Calculations on a metal-ferroelectric-metal stack of (001)-oriented P4mm PbZr0.5Ti0.5O3 and Rh(001) electrodes at zero bias (17 cation planes thick, ending in (Zr,Ti)O2, ordered alloy, fcc Rh strained to fit the film, abrupt single-domain model, at the interface that the polarization points toward) with r2SCAN+rVV10 (remark: not checked against measurements; the electrode is strained by up to 6.0%) yield an areal density of contacts from the film's O to the electrode's Rh of 6.3 per nm², a shortest length of contacts from the film's O to the electrode's Rh of 2.14 Å, a mean length of contacts from the film's O to the electrode's Rh of 2.15 Å, an areal density of contacts from the film's Zr to the electrode's Rh of 15.7 per nm², a shortest length of contacts from the film's Zr to the electrode's Rh of 2.54 Å and a mean length of contacts from the film's Zr to the electrode's Rh of 3.17 Å.